rev-vdW-DF2//r²SCAN+rVV10 run on fluorine-terminated m-ZrO2(-111) with a F surface density of 18.0 nm⁻², reaction Zr* + 4 F* + 2 CH3OH(g) → Zr vacancy + ZrF2(OCH3)2(g) + 2 HF(g) at a top Zr atom (originally bonded to 6 F; already out on the surface, 6.4 Å from its lattice site), restructured surface, 1.33 nm² supercell (remark: r2SCAN+rVV10 missed its lab check on which materials etch; the surface has many rebuilt forms, and lower ones may exist; the surface is metastable, as it has a lower form) finished: overall reaction energy per atom removed = 2.78 eV
one-shot HSE06 on r²SCAN+rVV10 orbitals and geometries run on a free-standing (10-10) film of 10 cation layers cut from α (corundum, R-3c) Ga2O3, indexed on a 5.0 × 5.0 × 13.4 Å cell, bare (remark: not checked against measurements; the k-mesh can miss a band edge) finished: Eea relative to the bulk conduction-band edge (mean of both sides) = 4.01 eV
r²SCAN+rVV10 run on SiMe3Cl adsorbed on α-quartz SiO2(10-10) with 7.6 vicinal silanols per nm², non-dissociative adsorption, θ = 0.76 nm⁻² (remark: this method missed its lab check) finished: adsorption energy (negative if bound) = -0.45 eV
LAK on r²SCAN geometries run on amorphous In-Ga-Zn oxide (In:Ga:Zn = 1:2:1), O atom (neighbours Ga at 1.88 Å (which has 3 O), Zn at 1.95 Å (5 O), Zn at 2.06 Å (4 O), In at 2.18 Å (6 O); 2.83 Å from the defect) at an O vacancy (charge +1; the missing O was bonded to 3 Ga; nearest metals Ga at 1.8 Å, Ga at 1.9 Å, Ga at 2.2 Å, Zn at 2.8 Å and Ga at 3.5 Å) (remark: not checked against measurements; a learned potential made the glass; this form is never the stable one in HSE06) finished: isotropic component of the ¹⁷O hyperfine tensor = -60.3 MHz, smallest-magnitude ¹⁷O A-tensor principal component = -50.0 MHz, oxygen-17 principal hyperfine parameter A of intermediate magnitude = -50.1 MHz, ¹⁷O hyperfine coupling Azz (largest-magnitude principal value) = -80.8 MHz
r²SCAN with semicore states run on In2O3 in the amorphous state, O atom (bonded to 3 In at 2.04 to 2.16 Å), quenched structure 5, no defects (remark: such values missed their lab check; a learned potential made the glass) finished: C_Q (e²qQ/h) of ¹⁷O = 1.84 MHz
r²SCAN+rVV10 run on 3-atom Zn cluster on the clean buckled-dimer Si(100)-p(2×2) surface, adsorbed without reacting with the surface (remark: this method missed its lab check; may include a change of the surface itself) finished: energy change on going from the flat-lying to the heaped or upright form = 0.52 eV
PBE0-D3(BJ)//ωB97X-D3(BJ) run on gas-phase dissociation S(OH)(OtBu) → S(OH) + OtBu (remark: not checked against measurements) finished: bond dissociation energy at 0 K = 2.69 eV
HSE06-D3(BJ)//r²SCAN+rVV10 run on dimerized Si0.5Ge0.5(100)-(2×1) with all dimer atoms singly capped by hydrogen, etch step (*GeH)(*Si)2SiH + Cl2(g) → (*Si)2SiHCl + *GeHCl (Cl2 breaking the Si-Ge dimer bond), Si site with initial bond lengths Si–H 1.49 Å, Si–Si 2.35 and 2.36 Å, Si–Ge 2.46 Å, cleavage of the 2.46 Å bond, 1.22 nm² surface cell (remark: its k-points omit Γ, so the gap may be too wide; one random arrangement of the alloy; the molecule's second half may instead land elsewhere or escape) finished: calculated bandgap of the thin slab with surface states in the adsorbed-product configuration = 2.12 eV
r²SCAN+rVV10//rev-vdW-DF2 run on the reaction SiH3CH3* → SiH2CH3* + H* on Si-terminated C54-TiSi2(111) precovered with 3.7 N(CH3)2 per nm², 1.36 nm² cell (remark: the same calculation in rev-vdW-DF2 missed its lab check on clean surfaces' barriers; the barrier may be too high, as the path starts above the reactants' lowest state; the layer rearranges into a higher form than its reference, and a lower one may exist; it binds differently on the clean surface; the clean surface's value is doubtful) finished: difference in gas-referenced transition-state energy between the covered and clean surfaces (covered − clean) = 0.89 eV
PBEsol ΔSCF on r²SCAN+rVV10 geometries run on hydroxylated α-Al2O3(0001), with 15.3 bridging OH per nm², Ta atom (bonded to 4 N, and to O of the surface) of intact adsorbed Ta(NtBu)(NMe2)3, coverage 0.73 per nm² (remark: its lab check passed, but had no case like this; its calibration, in a metal, may not carry over; less sure for a transition metal in a compound) finished: Ta 4f7/2 binding energy (referenced to the vacuum level of the adsorbate-free surface, calibrated to one measured line) = 28.08 eV
r²SCAN ΔSCF on r²SCAN+rVV10 geometries run on Ge(100)-p(2×2) (clean, buckled dimers), Si atom (bonded to N and 3 C; one of 2 alike) of intact adsorbed SiMe3(NHSiMe3), θ = 0.78 nm⁻² (remark: its lab check passed, but had no case like this) finished: Si 2p3/2 binding energy (referenced to the vacuum level of the adsorbate-free surface, calibrated to one measured line) = 106.12 eV
transition-state theory with Eckart tunneling on r²SCAN-D4//ωB97X-D3(BJ) run on gas-phase reaction SnCl4 + CH3CH2OH → Sn(CH3CH2O)Cl3 + HCl (remark: the same calculation in ωB97M-V missed its lab check on rates) finished: log10 of the high-pressure-limit rate constant (cm³ molecule⁻¹ s⁻¹) at 100 °C = -18.6, log10 of the high-pressure-limit rate constant (cm³ molecule⁻¹ s⁻¹) at 200 °C = -17.7, log10 of the high-pressure-limit rate constant (cm³ molecule⁻¹ s⁻¹) at 300 °C = -17.2, log10 of the high-pressure-limit rate constant (cm³ molecule⁻¹ s⁻¹) at 400 °C = -16.7
rev-vdW-DF2 run on bare rutile TiO2(110), ordered monolayer of the sulfonic acid C18H38O3S (R-SO3H → RSO3* + H*, R = octadecyl, H* on a surface anion), 3.49 molecules per nm², 2 per cell (remark: not checked against measurements; sensitive to the slab's thickness) finished: reaction energy per molecule relative to the uncoated surface and gas-phase molecules (negative = favorable) = -3.28 eV, monolayer formation energy per unit area from the uncoated surface and the gas (negative if favourable) = -11.4 eV/nm²
r²SCAN+rVV10 run on isolated Ni adatom on strained Au(111) (in-plane εxx = εyy = −1.5%) finished: shortest adatom–Au bond length at the saddle point of the hop with the lowest activation energy = 2.44 angstrom, vertical distance above the clean surface's outermost atom at the saddle of the minimum-barrier hop = 1.77 angstrom, QTAIM (Bader) charge at the saddle point of the lowest-barrier hop = 0.41 e, unsigned Hirshfeld spin moment of the adatom in the transition state for the easiest hop = 1.14 μ_B
LAK on r²SCAN geometries run on amorphous In-Zn-O with In:Zn = 2:1, O atom (bonded to 2 In and 1 Zn at 1.90 to 2.08 Å), quenched structure 7, no defects (remark: such values missed their lab check; a learned potential made the glass) finished: C_Q (e²qQ/h) of ¹⁷O = 4.83 MHz
BEEF-vdW on rescaled rev-vdW-DF2 geometries run on inward diffusion of O at the N-terminated ε-TaN(10-11) surface, the most weakly bound atom of an adsorbed layer of 9.5 O atoms/nm² (8 per cell), with the others left on the surface, from its most stable site on the surface to that up to 2.15 Å deep (remark: not checked against measurements; the layer reconstructs the surface, and other reconstructions may be lower; metastable, as a structure with a displaced host atom lies lower; the highest saddle may be that of a move along the surface; the saddle leads to a state with a displaced host atom) finished: overall activation barrier Ea (not ZPE-corrected) = 2.15 eV
harmonic transition-state theory on RPBE//rev-vdW-DF2 run on SiH3N(CH3)2* → SiH2N(CH3)2* + H* step on Si-terminated t-WSi2(112) at a CH3 precoverage of 4.8 nm⁻², slab cell with a surface area of 1.24 nm² (remark: the surface itself rearranges; may be too fast, as any rise to the separated fragments isn't counted; the reactant is unbound in this method, so this means little) finished: log10 of the rate constant of the forward reaction in s⁻¹ at 200 °C = -13.1, log10 of the rate constant of the forward reaction in s⁻¹ at 300 °C = -8.9, log10 of the rate constant of the forward reaction in s⁻¹ at 400 °C = -6.0
ωB97M-V//ωB97X-D3(BJ) run on gas-phase dissociative ionization e⁻ + MgCp(NHtBu) → MgCp⁺ + NHtBu + 2 e⁻ (remark: not checked against measurements) finished: 0 K thermochemical limit for the reaction = 9.83 eV
LAK ΔSCF on r²SCAN geometries run on amorphous In-Ga-Zn oxide (In:Ga:Zn = 1:4:1), Zn atom (with a share of the trapped electrons; neighbours O at 1.90, 1.96 and 2.10 Å; nearest metal In at 2.61 Å; 3.37 Å from the defect) at interstitial H (charge -1; as a hydroxyl; nearest metals Ga at 2.2 Å, Ga at 2.7 Å, Ga at 2.7 Å, Ga at 2.8 Å and In at 3.0 Å) (remark: not checked against measurements; a learned potential made the glass; metals trap two of the electrons, and in HSE06 such forms are almost never as stable as charge +1; includes a lasting rearrangement of the glass; without the cell's charged background, about 0.2 eV higher per unit of positive charge) finished: EB(Zn 2p) − ⟨EB(Zn 2p, defect-free film)⟩ = -0.46 eV
r²SCAN+rVV10 run on polar orthorhombic (Pca21) ZrO2, (101) film at 0% biaxial strain, uniform polarization reversal with the polar and spacer layers swapping roles (remark: this method missed its lab check; another path to the same state is lower; real films switch at far lower fields) finished: intrinsic coercive field from the maximum slope of the switching path, forward = 13.1 MV/cm, intrinsic Ec from the steepest slope of the path (backward) = 13.0 MV/cm
PBEsol ΔSCF on r²SCAN geometries run on tetragonal SrTiO3 in I4/mcm, Ni on Ti's site, charge 0, atom: Sr with 12 O at 2.68 to 2.87 Å and 1 Ni at 3.33 Å, 3.3 Å from the defect (remark: such values missed their lab check, which had only other elements) finished: Sr 3d core-level shift (CLS) referenced to the ideal bulk crystal = -0.08 eV
HSE06 on r²SCAN geometries run on amorphous In-Ga-O with In:Ga = 2:1, O atom (bonded to 2 In and 2 Ga; 3.97 Å from the defect) at an O vacancy holding one H (charge -1; as H on metal; the missing O was bonded to 2 In and 1 Ga; nearest metals Ga at 1.9 Å, In at 2.1 Å, In at 2.3 Å, In at 3.2 Å and Ga at 3.3 Å) (remark: such values missed their lab check; a learned potential made the glass; metals trap two of the electrons, and in HSE06 such forms are almost never as stable as charge +1) finished: C_Q (e²qQ/h) of ¹⁷O = -1.98 MHz
r²SCAN on HSE06 geometries run on wurtzite AlN in P63mc, No. 186, (Ge_Al–C_N) defect complex, charge +1, spin 1/2, about Cs symmetry, nucleus: Al with 3 N at 1.86 to 1.88 Å and 1 C at 2.10 Å, 2.1 Å from the atom with the most spin finished: ²⁷Al quadrupolar coupling constant = 13.1 MHz, net spin within the atom's Voronoi cell = 0.069 electrons
PBE0-D3(BJ)/SMD//B3LYP-D4 run on Si–O bond cleavage in Si(OSiH3)(OH)2-OSiH3 (a cluster model of SiO2) by H3PO4 in aqueous solution, 1 M etchant, 2 more waters treated explicitly, associative channel (remark: this method missed its lab check; the change with temperature is unreliable) finished: log10 of the reaction rate per bond in 1/s from the Eyring equation at 80 °C with 1 M etchant = 1.6, log10 of the reaction rate per bond in 1/s from the Eyring equation at 160 °C with 1 M etchant = 1.7